DFT results

| Formula | Space group | System | Functional | Remark | Result |
|---|---|---|---|---|---|
| gaseous FeCpMe(CO) | - | name: carbonyl(cyclopentadienyl)(methyl)iron | ωB97M-V//ωB97X-D3(BJ) | not checked against measurements | first vertical ionization energy 7.50 eV; vertical electron affinity 0.72 eV; electron affinity (adiabatic) 0.95 eV; first VDE of the corresponding monoanion 1.12 eV |
| hexafluorobutadiene adsorbed on amorphous Al2O3 with 7.2 OH per nm² | - | coverage 0.90 per nm², intact | HSE06-D3//r2SCAN+rVV10 | not checked against measurements; one small patch, and a learned potential made the glass; the surface is metastable, as it has a lower form | adsorption energy (negative if bound) -0.74 eV |
| amorphous In-Ga-O with In:Ga = 3:1 | - | In atom (bonded to 5 O; 3.64 Å from the defect) at an O vacancy holding one H (charge -1; as H on metal; the missing O was bonded to 3 In and 1 Ga; nearest metals In at 2.1 Å, Ga at 2.2 Å, In at 2.5 Å, In at 2.7 Å and In at 3.7 Å) | DFT-r2SCAN | not checked against measurements; a learned potential made the glass; it may ionize in a larger cell; metals trap two of the electrons, and in HSE06 such forms are almost never as stable as charge +1; without the cell's charged background, about 0.2 eV higher per unit of positive charge; with the core hole its sign may differ | In 1s binding energy shift in the initial-state approximation, relative to the In mean in the pristine film 0.33 eV; In 1s BE shift (initial state only, same atom, defective minus pristine) -0.30 eV |
| β-Si3N4 | - | point defect Ti_Si, lowest-energy configuration for each charge state | DFT-r2SCAN | the supercell may bias an open shell's anisotropy; not checked against measurements | algebraically smallest eigenvalue of Pij, the elastic dipole tensor, in the -1 charge state with EF at the valence-band edge (positive if the crystal expands) 9.3 eV; intermediate principal value of the force dipole tensor (elastic dipole, positive for dilation of the crystal) in the -1 charge state, EF at the valence band top 16.0 eV; largest principal value of the elastic dipole tensor in charge state -1 with the Fermi level at the VBM (positive for lattice expansion) 21.5 eV |
| monoclinic ZrO2 | - | point defect Zn_i | DFT-HSE06 | a lower state may be missing; the host's gap may be too narrow; this method missed its lab check | charge-state transition level (2+/0) referenced to the VBM 4.24 eV; charge-state transition level (2+/0) under the CBM 1.03 eV |
| polar o-ZrO2 co-doped with cation-site Nb (6.25%) and anion-site N (3.12%) | - | zero external stress, random alloy modelled by one Zr30Nb2O62N2 SQS | r2SCAN+rVV10 | - | effective coordination number of Nb 6.2; mean bond distance of Nb to its bonded neighbours 2.052 Å; effective coordination number of Zr 6.7; mean bond distance of Zr to its bonded neighbours 2.147 Å; effective coordination number of O 3.4; mean bond distance of O to its bonded neighbours 2.140 Å |
| the reaction Rh(cyclo[CCH2CH2CHCHCH2CH2CH])(acac)* → Rh(acac)* + cyclo[CCH2CH2CHCHCH2CH2CH]* on Rh(211) | - | acac: acetylacetonate | harmonic transition-state theory on r2SCAN+rVV10//rev-vdW-DF2 | the same calculation in rev-vdW-DF2 missed its lab check on barriers; the barrier may be far too high, as the path may not begin at the reactant's lowest pose; DFT didn't follow the whole path; the slab's lower magnetic state isn't used | log10 of the rate constant of the forward reaction in s⁻¹ at 200 °C 3.5; log10 of the rate constant of the forward reaction in s⁻¹ at 300 °C 5.5; log10 of the rate constant of the forward reaction in s⁻¹ at 400 °C 6.9; log10 kb (s⁻¹ per site, unit coverages) at 300 °C 1.9 |
| cubic Y2O3 | Ia-3 | diffusion of yttrium-site titanium via yttrium vacancies, path: the lowest for long-range travel, charge -2 | DFT-HSE06 | not checked against measurements | migration energy barrier 2.77 eV |
| amorphous MoO3 with 4.1 OH/nm² (model of the native oxide on Mo) | - | full inhibitor layer of trimethoxy(propyl)silane (bound by Si(nPr)(OMe)3 → SiC5H13O2* + CH3O*), 1.46 nm² surface unit cell, packing density 1.4 molecules/nm² | r2SCAN+rVV10 | not fully relaxed; one patch of a glass that a learned potential made; the reference surface relaxed to a lower form | mean Si–O bond distance between adsorbate and surface 1.67 Å; mean Bader (QTAIM) charge of a molecule's largest adsorbed fragment 0.89 e; Δμ per cell vs. the uninhibited surface (positive for positive end outward) 1.02 e Å |
| a single Mo adatom at a close-packed step, with Al in every second site of its edge, of Mo(110) | - | - | DFT-PBEsol | the same calculation in r2SCAN+rVV10 missed its lab check on metal adatoms; the adatom is metastable, as it's lower once it enters or rearranges the surface; the added element's arrangement is assumed | energy change on adsorbing a free atom at the step's foot (negative if bound) -6.535 eV |
| H-covered Si(001)-2×1 | - | reaction SiH3CH3(g) + H* → SiH2CH3* + H2(g) (exchange with a surface group; the two bonds swap partners) at a surface Ge atom next to Si, 2.36 nm² cell | HSE06-D3(BJ)//r2SCAN+rVV10 with a CCSD(T) cluster correction | not checked against measurements | adsorption energy E_ads of the reactant (negative = exothermic) -0.32 eV; overall reaction energy ΔE (isolated reactants → isolated products) -0.35 eV |
| perovskite SrTiO3 with 1 Zr for Ti in 4 formula units | - | (111) film clamped to the lattice of SrRuO3, space group P1, pseudocubic axes a ≤ b ≤ c | DFT (LDA) | not checked against measurements; for one orientation of the dopants; omits the quantum motion that keeps real SrTiO3 non-polar; includes local shifts around the defects | mean polar off-centring of titanium along the a axis 0.007 Å; average polar displacement of Ti along b 0.015 Å; average polar shift of Ti in the c direction 0.062 Å |
| unsupported (101) nanosheet comprising 7 cationic layers of orthorhombic Pca21-HfO2 | - | polar along c, both faces bare | r2SCAN+rVV10 | not checked against measurements; includes the effect of the field from its faces' net charge; it may have no barrier to the lower form; only metastable | excess stress per surface in the direction of the 5.01 Å cell edge (positive values tensile) -2.91 N/m; excess stress per surface transverse to the 5.01 Å cell edge (positive values tensile) 2.91 N/m; excess shear stress abs(σ12) per slab surface (axis 1 along the 5.01 Å lattice vector) 0.09 N/m |
| the reaction Ru(C2H5)* → Ru* + C2H5* on Ru(10-15) | - | - | harmonic transition-state theory on rev-vdW-DF2 | this method missed its lab check on barriers | log10 of the rate constant of the forward reaction in s⁻¹ at 200 °C 7.9; log10 of the rate constant of the forward reaction in s⁻¹ at 300 °C 8.9; log10 of the rate constant of the forward reaction in s⁻¹ at 400 °C 9.5; log10 kb (s⁻¹ per site, unit coverages) at 300 °C 9.5 |
| a-InGaZnO4 at a low density of 4.75 g/cm³ | - | O atom (bonded to 2 In and 1 Ga; 3.45 Å from the defect) at an O vacancy (charge 0; the missing O was bonded to 3 In and 1 Ga; nearest metals In at 2.0 Å, Ga at 2.0 Å, In at 2.2 Å, In at 2.5 Å and Zn at 3.5 Å) | DFT-r2SCAN | such values missed their lab check; a learned potential made the glass | ¹⁷O NMR quadrupolar coupling parameter C_Q 4.20 MHz; electric-field-gradient (EFG) asymmetry η 0.25 |
| Ir | Fm-3m | vacancy-mediated migration of cobalt, on the Ir sublattice, in a pair with one Ir vacancy | PBEsol on r2SCAN geometries | the same calculation in r2SCAN missed its lab check on differences between solutes | intrinsic diffusion activation energy (equilibrium vacancies) 4.37 eV; activation energy for diffusion with a frozen-in vacancy concentration 2.53 eV |
| BH2Cl(a) → BH2(a) + Cl(a) on the Ni(111) facet | - | - | harmonic transition-state theory on rev-vdW-DF2 | this method missed its lab check on barriers | log10 of the rate constant of the forward reaction in s⁻¹ at 200 °C 10.2; log10 of the rate constant of the forward reaction in s⁻¹ at 300 °C 10.7; log10 of the rate constant of the forward reaction in s⁻¹ at 400 °C 11.1; log10 kb (s⁻¹ per site, unit coverages) at 300 °C 7.2; log10 of the reaction probability per incident gas molecule at 300 °C 0.0 |
| the reaction Al(CH3CH(CH2)CH3)3F* + TiF3* → Al(CH3CH(CH2)CH3)2F* + Ti(CH3CH(CH2)CH3)F3* on Al-terminated Al3Ti(110) | - | - | rev-vdW-DF2 | this method missed its lab check; the barrier may be too low, as DFT didn't follow the whole path | activation energy relative to the separately adsorbed reactants 0.40 eV |
| PdSr2 | Pnma | structure optimized with r2SCAN, axes chosen so that c > a > b | DFT-HSE06 | - | areal ballistic conductance for transport normal to the (001) plane 0.210 ×10¹⁵ S/m²; areal ballistic conductance for transport normal to the (100) plane 0.188 ×10¹⁵ S/m²; areal ballistic conductance for transport normal to the (010) plane 0.181 ×10¹⁵ S/m²; areal ballistic conductance for transport normal to the (110) plane 0.191 ×10¹⁵ S/m²; areal ballistic conductance for transport normal to the (101) plane 0.199 ×10¹⁵ S/m²; areal ballistic conductance for transport normal to the (011) plane 0.194 ×10¹⁵ S/m² |
| an isolated pair of neutral Ge and W atoms | - | lowest electronic state found | scalar-relativistic r2SCAN | - | HOMO energy at 0.8 Å -5.20 eV; HOMO energy at 0.9 Å -4.46 eV; HOMO energy at 1 Å -3.85 eV; HOMO energy at 1.1 Å -4.72 eV; HOMO energy at 1.2 Å -3.97 eV; HOMO energy at 1.3 Å -4.22 eV |
| O at the Σ19 (331)[1-10] symmetric tilt grain boundary in fcc Cu | - | interstitial dopant, areal concentration 0.9×10¹⁸ m⁻² | LAK + Landauer transport | the same calculation in r2SCAN missed its lab check on pure metals' clean boundaries; may not be converged | solute contribution to the specific grain boundary resistance 0.108 fΩ m²; specific resistance 0.372 fΩ m²; R̄ 30.0 %; areal Landauer conductance 0.8072 ×10¹⁵ S/m² |
| gas-phase reaction CH2CHNH2 → CH2CHNH + H | - | - | PBE0-D3(BJ) | - | molar enthalpy of reaction at 298 K 360.0 kJ/mol; entropy of reaction at 298 K and 1 bar 109 J/(mol K) |
| gaseous IrO2(OH)⁺ | - | doublet, cation of: hydroxodioxoiridium | ωB97X-D3(BJ) | - | shortest Ir–O bond length (central atom to ligand) 1.655 Å; longest Ir(center)–O(ligand) distance 1.802 Å; narrowest O–Ir–O angle 117 deg; widest O–Ir–O angle 124 deg |
| HfO2/Si(001) | - | Si atom (bonded to 1 O at 1.70 Å and 2 Si at 2.38 to 2.39 Å; 0.0 Å from the defect's centre; 0.3 Å into the Si from the interface) at a Si dangling bond (backed by two Si and one O) (charge -1; 0.3 Å into the Si from the interface) in a stack | r2SCAN ΔSCF on HSE06 geometries | atoms' shifts narrowly missed their lab check; one small model of the interface; the frozen core made Si's shifts 12% too large in test molecules | Si 2p binding energy shift with respect to the average in the interior of defect-free silicon -0.53 eV |
| gas-phase addition of SiH2Cl2 to MoO2F2 to form MoO(SiH2ClO)ClF2 | - | - | PW6B95-D3(BJ)//ωB97X-D3(BJ) | not checked against measurements | enthalpy of activation at 298 K (singlet pathway, from separated reactants) 47.9 kJ/mol |
| 4H-SiC | - | point defect S_C, polytype 4H, site C_h, q = +2, N_def = 1E20 cm^-3, carrier scattering excluded, direction-averaged | r2SCAN + T-matrix and Boltzmann transport | this method missed its lab check on dopants that give free carriers; the defect's scattering is probably a little low | lattice thermal conductivity at 300 K with defect scattering from force-constant changes only 331 W/m·K |
| Th at the coherent interface of Ir(111) with Ru(0001) | - | one solute atom per 0.77 nm², matched at 1:1 surface cells, rotated by 0°, Ru strained by 0.5% and 0.5% | RPBE | not checked against measurements; an idealized interface, with no sites tried inside the Ru | E_seg,min (from a bulk Ir substitutional site, negative if bound) 0.01 eV |
| amorphous In-Zn-O with In:Zn = 1:1 | - | In atom (bonded to 5 O at 2.06 to 2.24 Å), defect-free, melt-quenched sample 2 | DFT-r2SCAN | such values missed their lab check, which had only other elements; a learned potential made the glass | ¹¹⁵In C_Q 293 MHz; electric-field-gradient (EFG) asymmetry η 0.86 |
| a-SiO2 with an OH site density of 4.1 sites/nm² | - | N,N-dimethylaniline adsorbed, surface cell area 1.45 nm², p = 10 Pa | transition-state theory on HSE06-D3(BJ)//r2SCAN+rVV10 | not checked against measurements; one patch of a glass that a learned potential made; the slab has a lower form | log10 θeq of the intact molecule at 250 °C, neglecting reactions -2.9 |
| H2O + SiF(OH)2(SiH3) → SiF(OH)3 + SiH4 (in water) | - | 1 M undissociated species in pure water, implicit solvent only | DLPNO-CCSD(T)/CBS//B3LYP-D4 plus ωB97M-V/SMD solvation | checked against only a few measurements | G(products) − G(reactants) at 25 °C -125.0 kJ/mol |
| In2O3 in the amorphous phase | - | In atom (bonded to 6 O; 3.86 Å from the defect) at an O vacancy (charge +2; the missing O was bonded to 3 In; nearest metals In at 2.4 Å, In at 2.6 Å, In at 2.8 Å, In at 3.8 Å and In at 3.9 Å) | DFT-r2SCAN | such values missed their lab check, which had only other elements; a learned potential made the glass | ¹¹⁵In C_Q -187 MHz; electric-field-gradient (EFG) asymmetry η 0.75 |
| gas-phase dissociative ionization e⁻ + SiH2(py) → SiH2 + pyridine⁺ + 2 e⁻ | - | py: pyridine | CCSD(T)//ωB97X-D3(BJ) | not checked against measurements | reaction threshold energy from thermochemistry at 0 K 10.47 eV |